First-principles data

At the DFT (PBEsol) level, LaPtIn3 (Fmm2, No. 42) (remark: doubtful) shows a c-axis length of 12.08 Å.
At the DFT (r2SCAN) level, BaIrF6 (R-3m, No. 166) ((11-20)-plane biaxial strain: -1.5%) shows a net magnetic moment μ of 0.1 Bohr magnetons per atom.
At the hybrid DFT (HSE06) level, ordered PdNiGe0.5Si0.5 (P4mm, No. 99) (remark: without LO-TO splitting) shows a highest optical phonon frequency at Γ of 408 1/cm.
According to DFT (LDA), ZnHfN2 (R-3m) has an electron effective mass m* of 0.56 m0.
According to optB86b-vdW, KAg2YCl6 (R-3, No. 148) (remark: doubtful: it includes the strain energy of another functional's geometry) has a formation enthalpy of -1.6 eV/atom.
At the DFT (LDA) level, SiP (P-3m1, No. 164) (biaxially strained by +2% in the (0001) plane, cell otherwise fixed) shows a strain energy per atom of 9.897 meV atom⁻¹ and a direction-averaged in-plane stress σ_ip (positive for tension) of 3.946 GPa.
At the r²SCAN+rVV10 level, CdB (R-3m, No. 166) (fixed MgB cell) shows a basal-plane ρλ of 8.873 10⁻¹⁶ Ω m² and a ρ_0λ along c of 10.78 10⁻¹⁶ Ω m².
At the DFT (r2SCAN) level, V3Mn6Al2Ga (Immm, No. 71) (remark: doubtful) shows an average DOS within approximately ±0.4 eV of the Fermi level of 0.450 states/eV per atom, a spin polarisation near the Fermi level of 11.16 %, an ω_max(Γ) of the simulation cell of 339.7 1/cm, a max. atomic spin moment m_s of 3.398 Bohr magnetons and a mixing enthalpy with respect to Fm-3m VMn2Ga and Fm-3m VMn2Al of 0.349 meV atom⁻¹.
At the AM05 level, HfFeNiSi2 (I-4m2, No. 119) (remark: without LO-TO splitting) shows a highest optical phonon frequency at Γ of 545 1/cm.
At the DFT (PBEsol) level, ZrPt3Si2 (P6/mmm, No. 191) shows a V/N of 16 Å³/atom.
According to HISS, ScRh3B2 (P6/mmm) has a V/N of 12 Å³/atom.
At the DFT (r2SCAN) level, Ga2AlP2As (P3m1, No. 156) shows a hole eff. mass (directional harmonic avg.) of 0.247 m0.
At the hybrid DFT (HSE06) level, In2CO (R-3m) (remark: without LO-TO splitting) shows a highest optical phonon frequency at Γ of 559 1/cm.
At the RS-DDH level, K2Mg2SbBi (P4mm, No. 99) shows a computed minimum direct band gap of 1.438 eV.
According to DFT (r2SCAN), OsPt5 (Cmmm, No. 65) has a V/N of 15 Å³/atom.
At the DFT (r2SCAN) level, LaYGeMoO8 (I-4, No. 82) shows a hole eff. mass (directional harmonic avg.) of 2.505 m0 and an ω_max(Γ) of the simulation cell of 887.5 1/cm.